1. WMo2S6 (space group P3m1): HSE calculated Eg 1.5 eV
2. Cs3CaCd2Br9 (space group P-3m1): HSE calculated Eg 3.2 eV
3. AgGaSiO4 (space group I-4): HSE calculated Eg 3.6 eV
4. Cu2PtO5 (space group C2/c): HSE calculated Eg 0.9 eV
5. Rb2Au(HF2)F4 (space group I4/mmm): HSE calculated Eg 4.1 eV
6. YMg2Pt3 (space group P4/mmm): r²SCAN calculated Eg 0.0 eV
7. EuPdSbO6 (space group P-31c): HSE calculated Eg 2.8 eV
8. HgCdPo2 (space group R3m): HSE calculated Eg 0.0 eV
9. Rh3InGa2 (space group P4/mmm): r²SCAN calculated Eg 0.0 eV
10. Ag2MgSiS4 (space group I-42m): HSE calculated Eg 2.6 eV
11. MgTi3N4 (space group Cmmm): HSE calculated Eg 0.0 eV
12. Ba3TiTa2O9 (space group P-1): HSE calculated Eg 0.3 eV
13. NaAg5Cl6 (space group C2/m): HSE calculated Eg 2.8 eV
14. Sc6TeSe3S2 (space group C2/m): HSE calculated Eg 0.0 eV
15. Li3MnFe2(BO3)3 (space group P1): HSE calculated Eg 3.5 eV
16. NiAuIn2 (space group P-3m1): r²SCAN calculated Eg 0.0 eV